CaAuSn in F-43m / r2SCAN / 633 nm reflectivity contrast between light polarizations: 0 points / mean interband contribution to Im ε between 800 and 2500 nm: 10.1 / ⟨σ_abs⟩/V over the 700–1350 nm band for a small sphere in H₂O: 12.7 μm² per μm³ / ⟨σ_abs⟩/V over the 400–700 nm band for a small sphere in H₂O: 15.1 μm² per μm³
Hg2TeF5 in C2, wavelength: 633, thickness: 10 / r2SCAN / 633 nm reflectivity contrast between light polarizations: 56 points
Na₃Sc₄NbO₆N₂ in R3̄m / r2SCAN+rVV10 / 633 nm reflectivity contrast between light polarizations: 23 points
cubic perovskite SrTaO₃ / r2SCAN / 633 nm reflectivity contrast between light polarizations: 0 points
K₂Nd₃Te₂Se₂S in R3m / r2SCAN+rVV10 / 633 nm reflectivity contrast between light polarizations: 37 points
Sn₂SbO₆ in P4₂/mnm / r2SCAN+rVV10 / 633 nm reflectivity contrast between light polarizations: 9 points / mean interband contribution to Im ε between 800 and 2500 nm: 1.5 / ⟨σ_abs⟩/V over the 700–1350 nm band for a small sphere in H₂O: 17.9 μm² per μm³ / ⟨σ_abs⟩/V over the 400–700 nm band for a small sphere in H₂O: 10.9 μm² per μm³
Sr₇Bi₂F₁₀ in I4/mmm / r2SCAN / 633 nm reflectivity contrast between light polarizations: 72 points / mean interband contribution to Im ε between 800 and 2500 nm: 0.1 / ⟨σ_abs⟩/V over the 700–1350 nm band for a small sphere in H₂O: 42.8 μm² per μm³ / ⟨σ_abs⟩/V over the 400–700 nm band for a small sphere in H₂O: 3.6 μm² per μm³
SrNd₃Te₄ in Pm3̄m / r2SCAN / 633 nm reflectivity contrast between light polarizations: 0 points / mean interband contribution to Im ε between 800 and 2500 nm: 2.9 / ⟨σ_abs⟩/V over the 700–1350 nm band for a small sphere in H₂O: 30.9 μm² per μm³ / ⟨σ_abs⟩/V over the 400–700 nm band for a small sphere in H₂O: 10.7 μm² per μm³